PBEsol gives Ir7 Ni1 Ta4 (C2/m) (+1% biaxial strain in the (001) plane) (remark: without LO-TO splitting) a highest zone-center phonon of 202 cm-1. MACE-MPA-0 (machine-learned potential) gives CaY2SnO6 (R3) (remark: without LO-TO splitting) a highest zone-center phonon of 563 cm-1. PET-OMat-S+D3(BJ) (machine-learned potential) gives As1 I1 Sr1 Zn1 (R-3m) (on the lattice of CaZnAsI) (remark: without LO-TO splitting) a highest zone-center phonon of 222 cm-1. LDA gives S1 Sc4 (R-3m) (remark: without LO-TO splitting) a highest zone-center phonon of 378 cm-1. PBEsol predicts that HfNi2P2 (P-3m1) (remark: without LO-TO splitting) has a highest zone-center phonon of 388 cm-1. r2SCAN predicts that Bi1 N1 Y2 (P4/nmm) (remark: without LO-TO splitting) has a highest zone-center phonon of 505 cm-1. PBEsol predicts that HfNb5N6 (P-6m2) (remark: without LO-TO splitting) has a highest zone-center phonon of 660 cm-1. r2SCAN gives Cd1 Pb2 S4 Sn1 (R3m) (remark: without LO-TO splitting) a highest zone-center phonon of 244 cm-1. r2SCAN gives Bi2 Sn1 Zn1 (I-42d) (+1.5% uniaxial strain along [001], other dimensions held) (remark: without LO-TO splitting) a highest zone-center phonon of 165 cm-1. PBEsol predicts that Al2 O8 P1 Ta1 (Cmmm) (remark: doubtful: two programs disagree under PBEsol; without LO-TO splitting) has a highest zone-center phonon of 918 cm-1. PET-MAD-S 1.6 (machine-learned potential) predicts that BaCdF4 (Cmcm) (remark: without LO-TO splitting) has a highest zone-center phonon of 551 cm-1. PET-OMat-S (machine-learned potential) predicts that antifluorite Ca$_2$Ge (remark: without LO-TO splitting) has a highest zone-center phonon of 182 cm-1.